{"compound": "CrSn2", "space_group": "P6222", "method": "DFT-r2SCAN", "magnetic moment [μB per atom]": 1.3}
{"compound": "Ba2CoZnSe6", "space_group": "Fm-3m", "method": "DFT-PBEsol", "magnetic moment [μB per atom]": 0.1}
{"compound": "Mo2VSe2Te4", "space_group": "P3m1", "system": "(0001) biaxial strain, ε = -1%", "method": "vdW-DF2", "magnetic moment [μB per atom]": 0.1}
{"compound": "CrNi6Sn", "space_group": "P4/mmm", "system": "+2% axial strain in the [001] direction", "method": "mBEEF", "magnetic moment [μB per atom]": 0.5}
{"compound": "CoPt2Cu3", "space_group": "Pmmm", "method": "DFT-PBEsol", "magnetic moment [μB per atom]": 0.4}
{"compound": "Ce4IrSeS2", "space_group": "P2/m", "method": "PBEsol+SOC", "magnetic moment [μB per atom]": 0.2}
{"compound": "Fe6PtNi2", "space_group": "P-3m1", "method": "PBEsol+SOC", "magnetic moment [μB per atom]": 1.9}
{"compound": "FePtNi2Si5", "space_group": "Imm2", "method": "DFT-PBEsol", "magnetic moment [μB per atom]": 0.0}
{"compound": "MgZrCoIn", "space_group": "F-43m", "system": "in the unit cell of MgZrIrIn", "method": "DFT-r2SCAN", "remark": "doubtful", "magnetic moment [μB per atom]": 0.0}
{"compound": "CrIr3", "space_group": "Pm-3m", "method": "LAK", "magnetic moment [μB per atom]": 0.3}
{"compound": "FeIr2Zn", "space_group": "P4/mmm", "method": "PBEsol+SOC", "remark": "not the ground state", "magnetic moment [μB per atom]": 0.4}
{"compound": "Gd3Ag3Si2Ge", "space_group": "P-62m", "method": "DFT-r2SCAN", "magnetic moment [μB per atom]": 2.4}
{"compound": "RhCuF6", "space_group": "C2/m", "system": "C2/m ordered phase, 100% dissimilar pairs", "method": "OFR2", "magnetic moment [μB per atom]": 0.2}
{"compound": "C16Co2F24Se8", "space_group": "P-1", "method": "PBEsol+SOC", "magnetic moment [μB per atom]": 0.0}
{"compound": "PtNi", "space_group": "R-3m", "system": "in the ferromagnetic phase", "experimental value": "PtNi (disordered, Fm-3m): saturation moment per atom = 0.25 μB (disordered, vibrating sample magnetometer)", "method": "DFT-r2SCAN", "magnetic moment [μB per atom]": 0.5}
{"compound": "HfZrVS6", "space_group": "P312", "method": "vdW-DF-C09", "magnetic moment [μB per atom]": 0.1}
{"compound": "MgHf2Ni9", "space_group": "P4/mmm", "system": "+2.4% (001) biaxial strain, out-of-plane dimension fixed", "method": "DFT-r2SCAN", "magnetic moment [μB per atom]": 0.1}
{"compound": "Pt6Mn5Cu", "space_group": "C2/m", "method": "DFT-r2SCAN", "remark": "not the ground state", "magnetic moment [μB per atom]": 1.9}
{"compound": "MnFe2PdCo2", "space_group": "P4mm", "method": "DFT-HSE06", "magnetic moment [μB per atom]": 2.5}
{"compound": "FeCo9Pt2", "space_group": "P3m1", "method": "DFT-r2SCAN", "magnetic moment [μB per atom]": 1.7}
{"compound": "Fe2Co4Si3Ge", "space_group": "Pmm2", "system": "-1% uniaxial strain along [001]", "method": "DFT-PBEsol", "magnetic moment [μB per atom]": 0.4}
{"compound": "TmAgTe2", "space_group": "R-3m", "method": "HSEsol", "magnetic moment [μB per atom]": 0.4}
{"compound": "Co2GaGe", "space_group": "Fm-3m", "system": "+2.25% axial strain in the [111] direction", "method": "SCAN+rVV10", "magnetic moment [μB per atom]": 0.4}
{"compound": "C7H7Cl2CuN7", "space_group": "P-1", "system": "at 1.5 gigapascals", "method": "mTASK", "magnetic moment [μB per atom]": 0.0}
{"compound": "Np3Tl", "space_group": "Pm-3m", "method": "DFT-PBEsol", "magnetic moment [μB per atom]": 3.1}
{"compound": "CuF2", "space_group": "Cmce", "method": "HSE06+D3(BJ)", "remark": "not the ground state", "magnetic moment [μB per atom]": 0.3}
{"compound": "MnIrCoAl", "space_group": "P4/nmm", "method": "rVV10", "magnetic moment [μB per atom]": 1.1}
{"compound": "Hf2TiVO8", "space_group": "Pmmm", "method": "DFT-HSE06", "magnetic moment [μB per atom]": 0.1}
{"compound": "LaMnSb2", "space_group": "P4/nmm", "system": "in the unit cell of YMnSb2", "method": "DFT-PBEsol", "magnetic moment [μB per atom]": 0.0}
{"compound": "Nb2Fe3Co", "space_group": "P63/mmc", "method": "GAM", "magnetic moment [μB per atom]": 1.5}
{"compound": "SrCa2CuSi2O8", "space_group": "P-3m1", "method": "BLYP", "remark": "doubtful: the run may have ended in a false, metastable or unconverged electronic or spin state", "magnetic moment [μB per atom]": 0.0}
{"compound": "PdNi2", "space_group": "P-3m1", "system": "+1.5% biaxial strain in the (0001) plane, other dimensions held", "method": "rSCAN", "remark": "doubtful: the run may have ended in a false, metastable or unconverged electronic or spin state", "magnetic moment [μB per atom]": 0.0}